First-principles data

[PBEsol] monoclinic Ca3In2N4 (C2/c, no. 15): reciprocal of the direction-averaged inverse hole effective mass = 0.385 m_0
[PBE+D3(BJ)] orthorhombic ordered Cd0.5Zn0.5S0.5Se0.5 (Pmm2, no. 25), pressurized to 0.5 GPa: reciprocal of the direction-averaged inverse hole effective mass = 0.252 m_0
[PBE+D3(BJ)] orthorhombic ordered Cd0.2Hg0.4Zn0.4S (Imm2, no. 44), -1.5% (010) biaxial strain: reciprocal of the direction-averaged inverse hole effective mass = 0.248 m_0
[PBE+D3] orthorhombic ordered AlP0.25Sb0.75 (Pmm2, no. 25), +1% (001) biaxial strain (remark: doubtful): reciprocal of the direction-averaged inverse hole effective mass = 0.352 m_0
[PBEsol] trigonal Ga6PAs5 (P3m1, no. 156), +1.2% (10-10) biaxial strain: reciprocal of the direction-averaged inverse hole effective mass = 0.081 m_0, strain energy per atom = 2.814 meV atom⁻¹, avg. in-plane stress (+ = tension) = 1.796 GPa
[PBE] rhombohedral ordered In1.5Ga0.5O3 (R3, no. 146), -2.4% (0001) biaxial strain (remark: doubtful): reciprocal of the direction-averaged inverse hole effective mass = 1.496 m_0
[PBE] tetragonal ordered Hf0.25Zr0.75O2 (P-4m2, no. 115), uniaxially strained by +3.6% along [001]: reciprocal of the direction-averaged inverse hole effective mass = 1.353 m_0, strain energy per atom = 9.840 meV atom⁻¹, uniaxial stress σ (positive in tension) = 7.224 GPa
[PBE] rhombohedral InGa2N3 (R3, no. 146), +2.4% (0001) biaxial strain: reciprocal of the direction-averaged inverse hole effective mass = 0.204 m_0, strain energy per atom = 13.88 meV atom⁻¹, avg. in-plane stress (+ = tension) = 6.926 GPa